First-principles data

## amorphous mixed oxide of indium, gallium and zinc in the atomic proportions 1:2:1, In atom (neighbours O at 2.10, 2.11, 2.12, 2.16 and 2.21 Å; nearest metal Zn at 2.92 Å; 2.45 Å from the defect) at an O vacancy (charge +1; the missing O was bonded to 1 In, 2 Ga and 1 Zn; nearest metals Ga at 1.8 Å, Zn at 2.3 Å, Ga at 2.4 Å, In at 2.5 Å and Ga at 3.6 Å)
HSE06 on r²SCAN geometries results
remark: a learned potential made the glass; this form is never the stable one in HSE06
l = 0 component of the spin population in the atom's PAW augmentation sphere: 0.003 electrons
on-site p spin magnetisation within the PAW radius: 0.003 electrons
d-orbital spin population in the atom's PAW sphere: 0.003 electrons

## amorphous mixed oxide of indium, gallium and zinc in the atomic proportions 1:3:6, Zn atom (neighbours O at 1.86, 1.91 and 1.93 Å; nearest metal Ga at 3.03 Å; 2.18 Å from the defect) at an O vacancy (charge +1; the missing O was bonded to 1 In, 2 Ga and 1 Zn; nearest metals Ga at 1.7 Å, Zn at 2.2 Å, In at 2.6 Å, Ga at 2.8 Å and Ga at 3.1 Å)
r2SCAN results
remark: a learned potential made the glass; this form is never the stable one in HSE06
l = 0 component of the spin population in the atom's PAW augmentation sphere: 0.005 electrons
on-site p spin magnetisation within the PAW radius: 0.010 electrons
d-orbital spin population in the atom's PAW sphere: 0.007 electrons

## amorphous Ga-Zn oxide (Ga:Zn = 1:2), Zn atom (neighbours O at 1.89, 1.95 and 1.97 Å; nearest metal Ga at 2.55 Å; 5.38 Å from the defect) at an O vacancy holding one H (charge 0; as H on metal; the missing O was bonded to 2 Ga and 1 Zn; nearest metals Zn at 1.6 Å, Ga at 1.8 Å, Zn at 3.0 Å, Ga at 3.0 Å and Zn at 3.4 Å)
HSE06 on r²SCAN geometries results
remark: a learned potential made the glass; this form is never the stable one in HSE06
l = 0 component of the spin population in the atom's PAW augmentation sphere: 0.046 electrons
on-site p spin magnetisation within the PAW radius: 0.065 electrons
d-orbital spin population in the atom's PAW sphere: 0.015 electrons

## amorphous InGaZnO4, O atom (neighbours Ga at 1.87 Å (which has 4 O), Zn at 1.88 Å (4 O), Zn at 1.92 Å (3 O); 2.94 Å from the defect) at an O vacancy (charge +1; the missing O was bonded to 3 In and 1 Zn; nearest metals In at 1.8 Å, Zn at 1.9 Å, In at 2.5 Å, In at 2.6 Å and Ga at 3.5 Å)
HSE06 on r²SCAN geometries results
remark: a learned potential made the glass; this form is never the stable one in HSE06
l = 0 component of the spin population in the atom's PAW augmentation sphere: 0.006 electrons
on-site p spin magnetisation within the PAW radius: 0.047 electrons

## amorphous ternary oxide containing indium and gallium in a mole ratio of 2 to 1, In atom (neighbours O at 2.08, 2.10, 2.16, 2.32 and 2.33 Å; nearest metal In at 3.21 Å; 2.06 Å from the defect) at an O vacancy (charge +1; the missing O was bonded to 3 In; nearest metals In at 1.9 Å, In at 2.1 Å, In at 2.3 Å, In at 3.4 Å and In at 3.4 Å)
r2SCAN results
remark: a learned potential made the glass; this form is never the stable one in HSE06
l = 0 component of the spin population in the atom's PAW augmentation sphere: 0.022 electrons
on-site p spin magnetisation within the PAW radius: 0.020 electrons
d-orbital spin population in the atom's PAW sphere: 0.012 electrons

## amorphous ternary oxide containing indium and zinc in a mole ratio of 1 to 5, In atom (neighbours O at 2.09, 2.13, 2.16, 2.19 and 2.24 Å; nearest metal Zn at 2.97 Å; 3.26 Å from the defect) at interstitial H (charge 0; as H on metal; nearest metals Zn at 1.6 Å, Zn at 1.8 Å, In at 2.7 Å, Zn at 2.9 Å and Zn at 2.9 Å)
r2SCAN results
remark: a learned potential made the glass; the structure isn't a minimum in HSE06; this form is never the stable one in HSE06
l = 0 component of the spin population in the atom's PAW augmentation sphere: -0.002 electrons
on-site p spin magnetisation within the PAW radius: -0.002 electrons
d-orbital spin population in the atom's PAW sphere: 0.000 electrons

## amorphous In-Ga-Zn oxide (In:Ga:Zn = 2:1:2), In atom (neighbours O at 2.07, 2.07, 2.09, 2.21 and 2.41 Å; nearest metal Zn at 2.89 Å; 4.46 Å from the defect) at an O vacancy (charge +1; the missing O was bonded to 1 In and 3 Zn; nearest metals Zn at 1.6 Å, Zn at 1.9 Å, In at 2.5 Å, Zn at 3.2 Å and Zn at 3.5 Å)
LAK on r²SCAN geometries results
remark: a learned potential made the glass; this form is never the stable one in HSE06
l = 0 component of the spin population in the atom's PAW augmentation sphere: 0.002 electrons
on-site p spin magnetisation within the PAW radius: 0.001 electrons
d-orbital spin population in the atom's PAW sphere: 0.000 electrons

## amorphous In-Ga-Zn oxide (In:Ga:Zn = 1:3:2), Ga atom (neighbours O at 1.83, 1.87 and 1.87 Å; nearest metal Ga at 2.88 Å; 1.87 Å from the defect) with the most spin in its sphere at an O vacancy holding one H (charge 0; as H on metal; the missing O was bonded to 1 In and 2 Ga; nearest metals Ga at 1.6 Å, Ga at 1.9 Å, In at 2.5 Å, Zn at 3.3 Å and In at 3.5 Å)
LAK on r²SCAN geometries results
remark: a learned potential made the glass; it may ionize in a larger cell; this form is never the stable one in HSE06
l = 0 component of the spin population in the atom's PAW augmentation sphere: 0.134 electrons
on-site p spin magnetisation within the PAW radius: 0.114 electrons
d-orbital spin population in the atom's PAW sphere: 0.003 electrons